{"compound": "4H-SiC", "space_group": "P63mc", "system": "interstitial Ni, 4H polytype, charge +1, spin 1/2, about Cs symmetry, nucleus: Si with 4 C at 1.85 to 2.00 Å and 1 Ni at 2.26 Å, 2.26 Å from the atom with the most spin", "method": "DD-PBE0 on HSE06 geometries", "remark": "the isotropic part lacks core polarization", "isotropic hyperfine constant a(²⁹Si) [MHz]": 0.34, "anisotropic ²⁹Si hyperfine constant b (A∥ = a + 2b) [MHz]": -5.61}
{"compound": "diamond cubic Si", "system": "Pd substitutional, charge +1, spin 1/2, about C3v symmetry, nucleus: Si with 4 Si at 2.34 to 2.35 Å, 2.34 Å from the atom with the most spin, mean of 3 alike", "method": "HSE06", "remark": "the isotropic part lacks core polarization", "isotropic hyperfine constant a(²⁹Si) [MHz]": 4.08, "anisotropic ²⁹Si hyperfine constant b (A∥ = a + 2b) [MHz]": -1.63}